TM run on rhombohedral Sc₄Au₂AgGa [R3̄m], neutral missing Ag atom (VAg), supercell of 32 atoms finished: DOS near E_F (about ±0.4 eV) = 0.901 states/eV per atom
optB86b-vdW run on Ti6Al2P [P-62m], neutral Ti vacancy (14-fold site), 54-atom cell finished: DOS near E_F (about ±0.4 eV) = 1.026 states/eV per atom
r²SCAN run on orthorhombic YSc₅Ga₂O₂ [Amm2] finished: DOS near E_F (about ±0.4 eV) = 0.679 states/eV per atom, Hill shear modulus = 68.43 GPa, E_VRH = 166.9 GPa, mixing energy relative to Y₃GaO and Sc₃GaO in the Cmcm structure = 27.95 meV/atom, Poisson's ratio ν_H in the Hill approximation = 0.220, v_L (polycrystal) = 6.411 km s⁻¹
AM05 run on hexagonal CaMg₆Zn₆ [P6/mmm] finished: DOS near E_F (about ±0.4 eV) = 0.318 states/eV per atom
SCAN+rVV10 run on tetragonal CoAl₂ [P4/mmm] finished: DOS near E_F (about ±0.4 eV) = 0.412 states/eV per atom
GGA-PBEsol run on La3FeGa3Ge2 [P31m], neutral H interstitial, 27-atom cell (remark: doubtful) finished: DOS near E_F (about ±0.4 eV) = 0.515 states/eV per atom, spin polarisation in the vicinity of the Fermi level = -0.09 %, total spin magnetic moment of the cell = 0.107 μB, max. atomic spin moment m_s = 0.788 μB
r²SCAN run on TiZr2TaSe8 [C2/m], neutral Se vacancy (site 4 of 4), 24-atom cell finished: DOS near E_F (about ±0.4 eV) = 0.525 states/eV per atom
HSE run on triclinic TiAlNb₂C₄ [P1̄], neutral missing C atom (VC) (next to 1 Al, 3 Nb and 2 Ti), supercell of 32 atoms finished: DOS near E_F (about ±0.4 eV) = 0.202 states/eV per atom
r²SCAN run on tetragonal TiMnCo₂ [P4/mmm] (remark: doubtful) finished: DOS near E_F (about ±0.4 eV) = 0.286 states/eV per atom, spin polarisation in the vicinity of the Fermi level = 56.90 %, max. atomic spin moment m_s = 3.439 μB
rev-vdW-DF2 run on trigonal Zr₂VCN₂ [P3m1] finished: DOS near E_F (about ±0.4 eV) = 0.428 states/eV per atom
HSE run on hexagonal Ti₅Ge₃ [P6₃/mcm], substitutional Y impurity at the Ti site (YTi) (15-fold site), on 1 of 20 sublattice sites finished: DOS near E_F (about ±0.4 eV) = 0.434 states/eV per atom
GGA-PBEsol run on rhombohedral La₂CuAl₆Si₄ [R3̄m] finished: DOS near E_F (about ±0.4 eV) = 0.298 states/eV per atom
r²SCAN run on cubic NbRuCu₄ [F4̄3m], substitutional Pd impurity at the Ru site (PdRu), 12.5% Pd doping finished: DOS near E_F (about ±0.4 eV) = 0.536 states/eV per atom
GGA-PBEsol run on TaMnCoGa [F-43m] finished: DOS near E_F (about ±0.4 eV) = 0.509 states/eV per atom
GGA-PBEsol run on triclinic Cu₂C₃S₃ [P1̄], substitutional Si impurity at the C site (SiC) (site 3 of 3), 16.7% Si doping finished: DOS near E_F (about ±0.4 eV) = 0.253 states/eV per atom
HSE run on rhombohedral In₃Se₄ [R3̄m] finished: DOS near E_F (about ±0.4 eV) = 0.150 states/eV per atom
HSE run on trigonal Au₂In₃ [P3̄m1], substitutional Ag impurity at the Au site (AgAu), 8.33% Ag doping (remark: doubtful) finished: DOS near E_F (about ±0.4 eV) = 0.336 states/eV per atom
HSE run on hexagonal YCu₂Zn₃ [P6/mmm], substitutional Ti impurity at the Y site (TiY), on 1 of 6 sublattice sites finished: DOS near E_F (about ±0.4 eV) = 0.396 states/eV per atom
rev-vdW-DF2 run on trigonal IrAg₂CuAl₄ [P3m1], substitutional Ni impurity at the Ir site (NiIr), on 1 of 4 sublattice sites finished: DOS near E_F (about ±0.4 eV) = 0.236 states/eV per atom
optB86b-vdW run on Ra2SrPtO6 [Fm-3m], Y substituting for Ra, 1 in 8 finished: DOS near E_F (about ±0.4 eV) = 0.631 states/eV per atom
SCAN run on L12 Pt₃Ag, substitutional Y impurity at the Ag site (YAg), 12.5% Y doping finished: DOS near E_F (about ±0.4 eV) = 0.767 states/eV per atom
GGA-PBEsol run on MoNiP [Pnma], Cr substituting for Mo, 1 in 8 finished: DOS near E_F (about ±0.4 eV) = 0.745 states/eV per atom, spin polarisation in the vicinity of the Fermi level = 3.73 %, total spin magnetic moment of the cell = 2.781 μB, max. atomic spin moment m_s = 2.138 μB
HSE run on cubic MgScNi₄ [F4̄3m], neutral missing Sc atom (VSc), supercell of 24 atoms finished: DOS near E_F (about ±0.4 eV) = 0.648 states/eV per atom
r²SCAN run on hexagonal Pt₅Al [P6̄2m], neutral missing Al atom (VAl), supercell of 36 atoms finished: DOS near E_F (about ±0.4 eV) = 1.046 states/eV per atom
r²SCAN run on monoclinic Y₈CoCu₃S₄ [Cm] finished: DOS near E_F (about ±0.4 eV) = 0.610 states/eV per atom, mixing energy relative to Y₂CuS and Y₂CoS in the Cmcm structure = 21.18 meV/atom
LDA run on rhombohedral Hf₄MoC₃N₂ [R3̄m] finished: DOS near E_F (about ±0.4 eV) = 0.257 states/eV per atom
r²SCAN run on ZrCoSiGe [R3m], As substituting for Si, 25% As finished: DOS near E_F (about ±0.4 eV) = 0.491 states/eV per atom
r²SCAN run on C15 TaCo₂, substitutional La impurity at the Ta site (LaTa), on 1 of 8 sublattice sites finished: DOS near E_F (about ±0.4 eV) = 1.008 states/eV per atom, spin polarisation in the vicinity of the Fermi level = -3.99 %, total spin magnetic moment of the cell = 22.88 μB, max. atomic spin moment m_s = 1.535 μB
HSE run on trigonal HfTa₂Cr₈Al [P3m1], neutral missing Cr atom (VCr) (site 1 of 4), supercell of 36 atoms finished: DOS near E_F (about ±0.4 eV) = 0.532 states/eV per atom
MS1 run on tetragonal BaMg₆Sn₂ [P4/mmm] finished: DOS near E_F (about ±0.4 eV) = 0.328 states/eV per atom
r²SCAN run on monoclinic ZrTa₂Ru₄Ga [C2/m] finished: DOS near E_F (about ±0.4 eV) = 0.580 states/eV per atom, mixing energy relative to Zr₃Ru₄Ga and Ta₃Ru₄Ga in the R3̄m structure = -15.88 meV/atom
GGA-PBEsol run on tetragonal Sr₂Au₇Zn [P4̄m2], neutral missing Au atom (VAu) (site 4 of 5), supercell of 30 atoms finished: DOS near E_F (about ±0.4 eV) = 0.380 states/eV per atom